Computed values

HSE06+D3(BJ) predicts that trigonal HgB₂C₈N₈ (P-3m1) has a lowest ω_opt(Γ) (< 0 if imaginary) of 37.07 cm⁻¹.

r2SCAN gives orthorhombic ordered AlP₀.₂₅As₀.₇₅ (Amm2) (at 2 GPa) a lowest ω_opt(Γ) (< 0 if imaginary) of 77.32 cm⁻¹, a mean κ_lat (T = 300 K) of 62.40 W m-1 K-1 and an average lattice thermal conductivity of the isotopically pure crystal at 300 K of 62.40 W m-1 K-1.

PET-OMAD-S (machine-learned potential) gives β-CsSiH₃ a lowest ω_opt(Γ) (< 0 if imaginary) of 34.35 cm⁻¹.

PET-OMAD-S (machine-learned potential) predicts that monoclinic ordered CuIn₀.₅Al₀.₅O₂ (C2/m) has a lowest ω_opt(Γ) (< 0 if imaginary) of 96.96 cm⁻¹, a mean κ_lat (T = 300 K) of 13.61 W m-1 K-1 and an average lattice thermal conductivity of the isotopically pure crystal at 300 K of 13.70 W m-1 K-1.

r2SCAN gives monoclinic Bi₂S₃ (bismuth trisulfide) (P2₁/m) a lowest ω_opt(Γ) (< 0 if imaginary) of 40.26 cm⁻¹.

r2SCAN gives tetragonal ordered InP₀.₄Sb₀.₆ (I-4m2) a lowest ω_opt(Γ) (< 0 if imaginary) of 35.89 cm⁻¹.

r2SCAN+D3(BJ) gives monoclinic ordered In₀.₅Ga₀.₅SeI (Cm) ((010)-plane biaxial strain: +1.5%, cell clamped out of plane) a lowest ω_opt(Γ) (< 0 if imaginary) of 25.86 cm⁻¹.

r2SCAN+D3(BJ) gives triclinic H₂GaBr₅ (P1) a lowest ω_opt(Γ) (< 0 if imaginary) of 32.01 cm⁻¹.

PBEsol gives V2NbC2 (C2/c) a lowest ω_opt(Γ) (< 0 if imaginary) of 195.3 cm⁻¹, a λep of 0.339 and an electron mean free path (EMFP) at 300 K of 5.637 nm.

HSE06 predicts that A15 Mo₃Al (Pm-3n) has a lowest ω_opt(Γ) (< 0 if imaginary) of 165.8 cm⁻¹.

HSE06 gives L12 Ni₃Sn ((001)-plane biaxial strain: +3%, cell clamped out of plane) a lowest ω_opt(Γ) (< 0 if imaginary) of 121.0 cm⁻¹.

HSE06 predicts that tetragonal AuCd₂AlSe₄ (I-42m) has a lowest ω_opt(Γ) (< 0 if imaginary) of 16.10 cm⁻¹.

PBEsol predicts that Fe2Rh (Fd-3m) has a lowest ω_opt(Γ) (< 0 if imaginary) of 122.9 cm⁻¹.

PBEsol predicts that trigonal In₂Al₄N₃As₃ (P3m1) (fixed In₂Al₄N₃P₃ cell) has a lowest ω_opt(Γ) (< 0 if imaginary) of 26.65 cm⁻¹.

AM05 gives rhombohedral RbLiTlSb (R3m) a lowest ω_opt(Γ) (< 0 if imaginary) of 54.14 cm⁻¹.

PBEsol gives hexagonal PtZnGa (P-62m) a lowest ω_opt(Γ) (< 0 if imaginary) of 78.99 cm⁻¹, a 300 K lattice-scattering resistivity in the basal plane of 14.81 μΩ-cm, a c-axis resistivity due to electron-phonon scattering at 300 K of 31.96 μΩ-cm, a λep of 0.452 and an electron mean free path (EMFP) at 300 K of 9.321 nm.

PBEsol gives MgSeO4 (I-4) a lowest ω_opt(Γ) (< 0 if imaginary) of 94.30 cm⁻¹.

HSE06 predicts that rhombohedral Hf₂W₃Mn (R-3m) (fixed Hf₂Cr₃Mn cell) has a lowest ω_opt(Γ) (< 0 if imaginary) of 144.2 cm⁻¹.

PBEsol gives orthorhombic Zr₂NiP (Amm2) a lowest ω_opt(Γ) (< 0 if imaginary) of 160.7 cm⁻¹, a λep of 0.439 and an electron mean free path (EMFP) at 300 K of 2.897 nm.

PBEsol gives orthorhombic Ta₂O₅ (tantalum(V) oxide) (Cmmm) (+3% shear, axes [001] and [100]) a lowest ω_opt(Γ) (< 0 if imaginary) of 11.11 cm⁻¹, an average high-frequency dielectric constant of 5.520 and a long-wavelength index of refraction (isotropic average) of 2.349. As measured, unstrained Ta2O5 (phase not stated) has an electronic permittivity of 4.84 (refractive index squared) and a refractive index of 2.24 (single crystal, at 514.5 nm).

PBEsol predicts that orthorhombic ordered ZnSe₀.₅Te₀.₅ (Pmc2₁) has a lowest ω_opt(Γ) (< 0 if imaginary) of 42.00 cm⁻¹.

CHGNet 0.3.0 (machine-learned potential) predicts that ζ′-Au₅Sn (+1.5% [0001] uniaxial strain) has a lowest ω_opt(Γ) (< 0 if imaginary) of -38.01 cm⁻¹.

PET-OMat-S (machine-learned potential) predicts that tetragonal Al₂Se₂Te (I4₁md) has a lowest ω_opt(Γ) (< 0 if imaginary) of 39.57 cm⁻¹, a mean κ_lat (T = 300 K) of 2.302 W m-1 K-1, an in-plane (⊥ c) lattice thermal conductivity at 300 K of 2.164 W m-1 K-1, a κph ∥ c at 300 K of 2.577 W m-1 K-1 and an average lattice thermal conductivity of the isotopically pure crystal at 300 K of 2.337 W m-1 K-1.

PET-OMAD-S (machine-learned potential) predicts that CuAuCdGeTe4 (I-4) (on the lattice of CuAuCdSiTe4) has a lowest ω_opt(Γ) (< 0 if imaginary) of 24.66 cm⁻¹.